Task: estimate the GLLB-SC result for a nanosheet of In4TeSeS2 (+2% in-plane uniaxial strain perpendicular to the shortest lattice vector).
Answer: electron effective mass 0.23 electron masses

Q: What does DFT-PBEsol give for Ba2AlSbO6 [P4/mmm, #123]?
A: The electron effective mass is 0.23 electron masses.

Task: estimate the DFT-r2SCAN result for LuTaO4 [P-4m2] (remark: doubtful).
Answer: electron effective mass 0.71 electron masses

Task: estimate the DFT-PBE result for Ga2AlSb3 [Imm2, #44] (remark: doubtful: the gap is so narrow that the bands may be inverted).
Answer: electron effective mass 0.01 electron masses